{"formula": "orthorhombic perovskite BaPbO₃", "case": "uniaxial strain ∥ [100]: -1%", "xc": "DFT-PBE", "remark": "doubtful: the gap is so narrow that the bands may be inverted", "directionally averaged hole effective mass (harmonic mean) [mₑ]": 1.328}